ZnAgIn2Al6 (Amm2)
functional: PBEsol
mean bond length at the Ag site for 5-fold coordination: 2.611 Å